Simulation summary

compound & symmetry & system & functional & remark & result \\
\hline
unsupported ($\bar{1}$01) nanosheet comprising 8 cationic layers of m-Hf$_{0.5}$Zr$_{0.5}$O$_{2}$ (P21/c) & - & Hf/Zr alternating plane by plane, ε$_{xx}$ = ε$_{yy}$ = +1.5%, unpassivated & r2SCAN+rVV10 & not checked against measurements & in-plane stress along the 5.29 Å cell edge in the bulk crystal at the same strain (tensile positive) 5.89 GPa; transverse in-plane stress in an equally strained bulk crystal (⊥ to the cell's 5.29 Å side, tension taken as positive) 5.41 GPa; bulk shear stress magnitude τ at the same strain (in-plane, along the 5.29 Å cell edge) 0.02 GPa; surface stress σ$_{s}$ parallel to the 5.29 Å side of the cell (+ tensile, − compressive) -4.14 N/m; τ$_{⊥}$ (surface stress normal to the 5.29 Å cell edge, tension positive) 1.45 N/m; magnitude of the shear component of the surface stress along the 5.29 Å axis 0.02 N/m \\
free-standing (111) slab of polar orthorhombic (Pca21) HfO$_{2}$ with 5 cation layers & - & polar axis: c, supercell: 1×2, negative-to-positive face transfer: 1 O²⁻ per 90 Å² & one-shot HSE06 on r2SCAN+rVV10 orbitals and geometries & not checked against measurements; the k-mesh can miss a band edge & ionization energy at the positive polar face 7.71 eV; VBM depth below the vacuum level of the negative polar face 7.46 eV; electron affinity (positive polarization face) 2.02 eV; electron affinity of the negative polar surface 1.77 eV; calculated band-gap energy (counting any surface states) 5.69 eV \\
gas-phase dissociative ionization e⁻ + Al(iPr) → Al⁺ + iPr + 2 e⁻ & - & - & CCSD(T)//ωB97X-D3(BJ) & not checked against measurements & thermodynamic energy threshold E$_{thr}$ at 0 K 8.56 eV \\
bare (0001)-oriented ruthenium surface & - & surface Ru atom (bonded to 9 Ru, and to S of the adsorbate; level with the adsorbate-free surface's top heavy atom; one of 2 alike) beside intact adsorbed PhSH, surface coverage 0.99 nm⁻² & r2SCAN ΔSCF on r2SCAN+rVV10 geometries & its lab check passed, but had no case like this; at best metastable, as a reacted form is lower & Ru 3d5/2 core-electron binding energy (CEBE) from E$_{F}$ on a scale anchored to one measured line 279.76 eV; XPS chemical shift of Ru 3d5/2 from the substrate component -0.24 eV; initial-state Ru 3d5/2 chemical shift referenced to the substrate signal -0.23 eV; relaxation contribution to the Ru 3d5/2 chemical shift with respect to the substrate peak -0.01 eV \\
O vacancy with two H inside, in amorphous InZnO (cation ratio In:Zn = 1:5) & - & per-site values, averaged & HSE06 & a learned potential made the glass; not checked against measurements & energy of reaction per H for incorporation of H from H$_{2}$ gas into the vacancy, q = 0 before and 0 after filling, E$_{F}$ at CBM (negative = exothermic) 0.00 eV; energy of reaction per H for incorporation of H from H$_{2}$ gas into the vacancy, q = +2 before and 0 after filling, E$_{F}$ at CBM (negative = exothermic) 0.15 eV \\
wurtzite Al$_{0.75}$Sc$_{0.25}$N doped with 8.33% In on the cation sites & - & zero stress, single Al$_{32}$Sc$_{12}$In$_{4}$N$_{48}$ SQS, monodomain state & LDA & not checked against measurements & piezoelectric tensor component e$_{33}$ 2.25 C/m²; piezoelectric tensor component e$_{31}$ -0.74 C/m²; piezoelectric tensor component e$_{15}$ -0.33 C/m²; effective e$_{31}$ of a clamped film -1.98 C/m² \\
the gas-phase dissociative electron attachment e⁻ + Ta(O)H2 → TaH2⁻ + O & - & - & CCSD(T)//ωB97X-D3(BJ) & not checked against measurements; some of this molecule's thresholds have a large triples correction; a ground state's spin is unsure & thermodynamic energy threshold E$_{thr}$ at 0 K 7.55 eV \\
amorphous Al$_{2}$O$_{3}$ film surface with an areal OH density of 7.2/nm² & - & reaction O-H* + HfCp(OMe)3 → O-Hf(OMe)3* + CpH (HfCp(OMe)3 = (cyclopentadienyl)trimethoxohafnium), 1.11 nm² supercell, gas pressure 10 Pa & transition-state theory on r2SCAN+rVV10 & this method missed its lab check on sticking probabilities; a higher saddle may lie on the way; a lower path may exist; crowded by its periodic images; one patch of a glass that a learned potential made; other bonds change too; the slab has a lower form; with estimated vibrations & log10 of the net rate per site in s⁻¹ at 150 °C, ignoring competing reactions 0.8; log10 of the net rate per site in s⁻¹ at 250 °C, ignoring competing reactions 2.6; log10 of the net rate per site in s⁻¹ at 350 °C, ignoring competing reactions 1.5; log10 of the net rate per site in s⁻¹ at 450 °C, ignoring competing reactions 0.5 \\
Ti$_{2}$PbC MAX phase & - & (11$\bar{2}$0) single crystal, transport along [1$\bar{1}$00], fully diffuse surface scattering (p = 0) & r2SCAN + a Boltzmann size-effect model & not checked against measurements; its bulk resistivity comes from a calculation that missed its lab check & resistivity of a 5 nm wide square wire at 295 K 28.1 μΩ-cm; resistivity of a 10 nm wide square wire at 295 K 21.4 μΩ-cm; resistivity of a 20 nm wide square wire at 295 K 17.9 μΩ-cm \\
surface reaction Al(Me-amd)Cl(ads) → AlCl(ads) + Me-amd(ads) on Al$_{3}$Sc(111) with mixed Al/Sc termination & - & Me-amd: N,N'-dimethylacetamidinate & optB88-vdW//rev-vdW-DF2 & the same calculation in rev-vdW-DF2 missed its lab check & E$_{a}$ from the adsorbed reactant 0.37 eV \\
Ni substituting for Si at the Σ5 (210)[001] symmetric tilt grain boundary in fluorite NiSi$_{2}$ & - & Si-site substitution 2.3 Å off the boundary plane, one antisite per 1.30 nm² of boundary & r²SCAN & not checked against measurements & bulk-to-segregation-site energy difference for the solute, substitutional in bulk NiSi$_{2}$ as reference (negative = exothermic segregation) -0.03 eV \\
amorphous SiO$_{2}$ with a methylated surface, used as a model of SiOCH, having 2.8 Si-CH$_{3}$ and 1.4 OH per square nanometer & - & reaction BuCCH → C6H9* + H* (by C-H scission, opening one of the surface's Si-O bonds; BuCCH = 1-hexyne), 1.45 nm² supercell, gas pressure 10 Pa & transition-state theory on ωB97M-V//r2SCAN+rVV10 & r2SCAN+rVV10 missed its lab check on sticking probabilities; one patch of a glass that a learned potential made; the slab may have a lower form; with estimated vibrations & log10 of the surface reaction rate constant relative to the adsorbed state, k in s⁻¹, T = 250 °C -12.6 \\
Hf in place of one Ir atom in the top plane of the Ir(111) surface & - & - & RPBE on rescaled rev-vdW-DF2 geometries & the same calculation in rev-vdW-DF2 missed its lab check on pure metals & E$_{sub}$ (Hf replacing Ir, solid Hf and Ir as references) -2.65 eV; ΔE$_{seg}$ (this site minus the equivalent site at 4.4 Å depth) -0.30 eV \\
a regular Si-N bond near the interface of nitrided SiO2 on 4H-SiC(11-20) & - & 0.8 Å into the 4H-SiC from interface 1, total charge 0, reaction: Si-N + H2 → Si-H + H-N & r²SCAN & one path at one site in one model; not checked against measurements & ΔE‡ (forward) 2.07 eV; back-reaction barrier, E$_{b}$,rev 0.92 eV; reaction energy (negative = exothermic) 1.15 eV \\
Al1 Co1 & #221 & freestanding (110) thin film (t = 4.99 nm), 25 monolayers, 300 K, transport along [001] & RPBE on rescaled PBEsol geometries & not checked against measurements & width-normalized ballistic conductance at ΔE$_{F}$ = -0.2 eV 28.6 G₀/nm; width-normalized ballistic conductance at ΔE$_{F}$ = -0.1 eV 29.1 G₀/nm; width-normalized ballistic conductance at ΔE$_{F}$ = +0.1 eV 39.2 G₀/nm; width-normalized ballistic conductance at ΔE$_{F}$ = +0.2 eV 53.5 G₀/nm \\
isolated system of one neutral cobalt atom and one neutral bromine atom & - & zero of energy at infinitely separated atoms, lowest electronic state obtained & scalar-relativistic r2SCAN & not checked against measurements; r2SCAN's free Co atom has a configuration that isn't the lowest in CCSD(T) & interaction energy at a separation of 1.5 Å 6.936 eV; interaction energy at a separation of 1.6 Å 2.746 eV; interaction energy at a separation of 1.8 Å -1.640 eV; interaction energy at a separation of 2 Å -3.205 eV \\